First-principles data

r²SCAN predicts that Mo(110) under a methylated silica monolayer that faces it with 4 metal-bound oxygens per Si8O12 cell (a model of a low-k dielectric) (remark: not checked against measurements; an idealized interface) has an energy gained as the hydroxylated monolayer bonds to the metal and releases H2 (positive if favorable) of 0.935 J/m².